crystal  symmetry  functional  result
Ba3NiO5  I4/mcm  r2SCAN+U  density 5.98 g/cm³; energy above competing phases 68 meV/atom; states at Fermi level 0.32 per eV per atom
AgScSe2  Pnma  r2SCAN+rVV10  formation energy -1.3 eV per atom
AsGeRhTc  P21/m  r2SCAN  density 9.45 g/cm³; cohesive energy 4.97 eV/atom; states at Fermi level 0.51 per eV per atom
Ba2Ir2Na2O9  P-3m1  r2SCAN  largest atomic moment 0.94 μB; magnetisation 0.00 T; lead of parallel spins over the best other order -163 meV per magnetic atom
La3NaSe5  P63/mcm  r2SCAN  magnetic moment 0.0 μB per atom
BaBiPbRh2  I4mm  r2SCAN  volume 26 Å³ per atom
CsMg4P3  P4/mmm  an optimally tuned hybrid with spin-orbit coupling  calculated band gap 2.4 eV
B4Os5Zn  P-6m2  PBE  magnetic moment 0.0 μB per atom